{"compound": "Hf3Sn on HfO2", "method": "r2SCAN", "remark": "a learned potential made the glass; this method failed a lab check: effective work function on HfO₂", "effective work function [eV]": 3.53}
{"compound": "MgSc on Al2O3", "method": "r2SCAN with HSE06 band edges", "remark": "a learned potential made the glass; doubtful", "hole barrier [eV]": 4.99}
{"compound": "SiTe2(10-10) (P-3m1) on top of BaB2Se6(001) (Cmce)", "method": "r2SCAN+rVV10", "remark": "this method failed a lab check: work of separation", "work of separation [J/m²]": 0.198}
{"compound": "Hf2N2S(01-11) (P-3m1)/ZrO2(001) (P42/nmc) heterojunction, lattice match 2", "method": "r2SCAN+rVV10 with HSE06 band edges", "valence offset (film less substrate) [eV]": 3.22, "conduction offset (film less substrate) [eV]": -0.723}
{"compound": "V on AlAs(110)", "method": "r2SCAN with HSE06 band edges", "remark": "this method failed a lab check: a barrier's change between two contacts on one III–V crystal; this method failed a lab check: a barrier's change between two nitrides or other such compounds on Si or Ge", "electron barrier [eV]": 0.517, "hole barrier [eV]": 1.48}
{"compound": "amorphous SiO2/HfO2 stack with a layer of molybdenum oxide", "method": "r2SCAN", "remark": "a learned potential made the glass", "energy per cation from its crystalline oxide [eV]": -0.066}
{"compound": "amorphous SiO2/HfO2 with a mixed-oxide dipole layer (50% Al, 50% Ba)", "method": "r2SCAN", "remark": "a learned potential made the glass", "added thickness [Å]": 2.52, "energy per cation from its crystalline oxide [eV]": -0.731}
{"compound": "CdS(0001)/Pd interface", "method": "r2SCAN with HSE06 band edges", "remark": "this method failed a lab check: a barrier's change between two contacts on one III–V crystal; this method failed a lab check: a barrier's change between two nitrides or other such compounds on Si or Ge", "electron barrier [eV]": 0.300, "hole barrier [eV]": 1.86, "experimental value": "Pd on CdS: Schottky barrier for electrons 0.62 eV (300 K, n-type; average where reported values spread)"}